Calculated properties

## Sc2HfO5 [Cmcm]
DFT (r2SCAN) results
calculated density: 5.40 g/cc
signed distance to the hull of all other phases (positive above): 17 meV/atom
cohesive energy: 7.40 eV/atom

## Au2GeP3 [Pc]
DFT (r2SCAN) results
calculated density: 8.01 g/cc
cohesive energy: 3.61 eV/atom
Fermi-level density of states: 0.296 per eV per atom

## ScTaGe [P-62m]
DFT (r2SCAN) results
calculated density: 8.81 g/cc
signed distance to the hull of all other phases (positive above): 157 meV/atom
cohesive energy: 5.80 eV/atom
Fermi-level density of states: 0.59 per eV per atom

## TaNi2Cu [C2/m]
DFT (r2SCAN) results
calculated density: 11.97 g/cc
signed distance to the hull of all other phases (positive above): 38 meV/atom
cohesive energy: 5.49 eV/atom
Fermi-level density of states: 0.37 per eV per atom

## chalcopyrite magnesium silicon arsenide
r2SCAN+rVV10 results
calculated density: 3.62 g/cc
signed distance to the hull of all other phases (positive above): -21 meV/atom
cohesive energy: 3.60 eV/atom

## Nb3PtC2 [P6_3/mmc]
DFT (PBEsol) results
calculated density: 10.50 g/cc
signed distance to the hull of all other phases (positive above): 110 meV/atom
Fermi-level density of states: 0.53 per eV per atom

## NaSnP [P6_3mc]
r2SCAN+rVV10 results
calculated density: 3.70 g/cc
signed distance to the hull of all other phases (positive above): 35 meV/atom
cohesive energy: 3.07 eV/atom

## Ta4AlSiB4 [P2/c]
DFT (r2SCAN) results
calculated density: 11.70 g/cc
signed distance to the hull of all other phases (positive above): 33 meV/atom
cohesive energy: 7.13 eV/atom
Fermi-level density of states: 0.16 per eV per atom

## CsSc4FeIrTe2 [P4/mmm], without spin polarization
DFT (r2SCAN) results
calculated density: 5.69 g/cc
cohesive energy: 4.61 eV/atom
Fermi-level density of states: 0.328 per eV per atom

## Sr10CoFe4Mo5O30 [P-1]
r2SCAN+U results
calculated density: 5.64 g/cc
signed distance to the hull of all other phases (positive above): 12 meV/atom

## Ag2SiSeS2 [Cmc2_1]
DFT (r2SCAN) results
calculated density: 4.74 g/cc
signed distance to the hull of all other phases (positive above): 38 meV/atom
cohesive energy: 3.55 eV/atom

## Ta14W2Sb [I4/mmm]
r2SCAN+rVV10 results
calculated density: 16.64 g/cc
signed distance to the hull of all other phases (positive above): 79 meV/atom
cohesive energy: 8.03 eV/atom
Fermi-level density of states: 0.94 per eV per atom

## 3R-tantalum disulphide
r2SCAN+rVV10 results
calculated density: 6.90 g/cc
signed distance to the hull of all other phases (positive above): -11 meV/atom
Fermi-level density of states: 0.59 per eV per atom
lab value: TaS2 (phase not stated): density 6.86 g/cm³

## In7AlS8 [Pm]
r2SCAN+rVV10 results
calculated density: 4.78 g/cc
signed distance to the hull of all other phases (positive above): 44 meV/atom
cohesive energy: 3.65 eV/atom

## W5Re2O22 [C2]
r2SCAN+U+rVV10 results
calculated density: 6.78 g/cc

## ZrWMo [Imma]
DFT (PBEsol) results
calculated density: 11.41 g/cc
signed distance to the hull of all other phases (positive above): 2 meV/atom
Fermi-level density of states: 0.49 per eV per atom

## Ca5Ag2Sb [I4/mcm]
r2SCAN+rVV10 results
calculated density: 3.81 g/cc
signed distance to the hull of all other phases (positive above): 33 meV/atom
cohesive energy: 3.05 eV/atom
Fermi-level density of states: 0.49 per eV per atom

## Hf3Pt3CuInSn2 [Imm2]
DFT (r2SCAN) results
calculated density: 13.03 g/cc
signed distance to the hull of all other phases (positive above): 58 meV/atom
cohesive energy: 5.75 eV/atom
Fermi-level density of states: 0.02 per eV per atom

## Zn3Ga2Al4Se12 [C2]
r2SCAN+rVV10 results
calculated density: 4.63 g/cc
signed distance to the hull of all other phases (positive above): 23 meV/atom
cohesive energy: 3.67 eV/atom

## Cu3OCl2 [Imm2]
DFT (r2SCAN) results
calculated density: 4.71 g/cc
signed distance to the hull of all other phases (positive above): 73 meV/atom
cohesive energy: 3.44 eV/atom
Fermi-level density of states: 0.21 per eV per atom

## KPt7CuHgSi8 [P1]
DFT (r2SCAN) results
calculated density: 9.86 g/cc
cohesive energy: 5.13 eV/atom
Fermi-level density of states: 0.13 per eV per atom

## Ir7PtB8Br [Pmmn]
DFT (r2SCAN) results
calculated density: 11.79 g/cc
signed distance to the hull of all other phases (positive above): 61 meV/atom
cohesive energy: 6.48 eV/atom
Fermi-level density of states: 0.12 per eV per atom

## CsLi4Mg2V3Si12O36 [C2]
DFT (r2SCAN) results
calculated density: 2.77 g/cc
signed distance to the hull of all other phases (positive above): 6 meV/atom
cohesive energy: 6.03 eV/atom

## NaNiBi [Pnma]
DFT (r2SCAN) results
calculated density: 7.62 g/cc
signed distance to the hull of all other phases (positive above): 158 meV/atom
cohesive energy: 2.77 eV/atom
Fermi-level density of states: 0.47 per eV per atom

## Sn4Se3S5 [P3m1]
r2SCAN+rVV10 results
calculated density: 4.97 g/cc
signed distance to the hull of all other phases (positive above): 10 meV/atom
cohesive energy: 3.59 eV/atom

## Re2O7 [P-1]
DFT (r2SCAN) results
calculated density: 5.95 g/cc
cohesive energy: 5.49 eV/atom
lab value: Re2O7 (P212121): density 6.1 g/cm³ (298 K); Re2O7 (rhombic, P212121): cohesive energy 5.2299 eV per atom (0 K)

## α′-NaV2O5
DFT (r2SCAN) results
calculated density: 3.51 g/cc
signed distance to the hull of all other phases (positive above): -17 meV/atom
cohesive energy: 5.65 eV/atom
lab value: NaV2O5 (α', Pmn21): density 3.47 g/cm³ (X-ray density from lattice constants)

## ZrW2O8 [P213]
r2SCAN+rVV10 results
calculated density: 5.03 g/cc
signed distance to the hull of all other phases (positive above): 87 meV/atom
cohesive energy: 6.79 eV/atom
lab value: density 5.08 g/cm³

## Ca8PoS7 [R-3m]
DFT (r2SCAN) results
calculated density: 3.21 g/cc
signed distance to the hull of all other phases (positive above): 33 meV/atom
cohesive energy: 4.79 eV/atom

## Rb6Al3H4F11 [P-42m]
DFT (r2SCAN) results
calculated density: 2.80 g/cc
signed distance to the hull of all other phases (positive above): 21 meV/atom
cohesive energy: 4.07 eV/atom

## Mg24Zn4V3MoO32 [P4/mmm]
r2SCAN+U results
calculated density: 4.36 g/cc
signed distance to the hull of all other phases (positive above): 83 meV/atom

## CuBeAlSiPN5 [C2221]
DFT (r2SCAN) results
calculated density: 4.12 g/cc
signed distance to the hull of all other phases (positive above): 85 meV/atom
cohesive energy: 5.30 eV/atom